| formula | case | method | remark | result |
|---|---|---|---|---|
| rearranged form of amorphous HfO2 with F, then modified (O replaced by 2 F: 1.7 per nm²) | recoil ejection of HfF from the surface, outward-normal kick to HfF (5× Hf-O, 2× Hf-F surface bonds, Hf at −3.35 Å relative to the highest atom), 1.19 nm² cell area, 0 K, one trajectory, 18.64 eV recoil, fragment comprising the kicked atoms and ligands that remained bound to them, less any that dissociated | r²SCAN molecular dynamics | may be off, as the trajectory didn't conserve energy well; a learned potential made the glass | kinetic energy of the departing fragment along the normal (at 13.77 fs) 16.45 eV; kinetic energy of the departing fragment along the normal (at 25.37 fs) 13.54 eV; kinetic energy of the departing fragment along the normal (at 39.99 fs) 10.32 eV; kinetic energy of the departing fragment along the normal (at 57.12 fs) 8.04 eV; kinetic energy of the departing fragment along the normal (at 76.79 fs) 7.29 eV; kinetic energy of the departing fragment along the normal (at 96.63 fs) 5.05 eV |
| gaseous Y(OH)(OEt)2 | name: diethoxo(hydroxo)yttrium | binary-encounter-Bethe (BEB) theory on Hartree-Fock orbitals with an ωB97M-V threshold | not checked against measurements | total electron-impact ionization cross section at 70 eV 19.9 Å²; total electron-impact ionization cross section at 100 eV 19.9 Å²; total electron-impact ionization cross section at 200 eV 16.3 Å²; total electron-impact ionization cross section at 500 eV 9.81 Å²; total electron-impact ionization cross section at 1000 eV 6.01 Å² |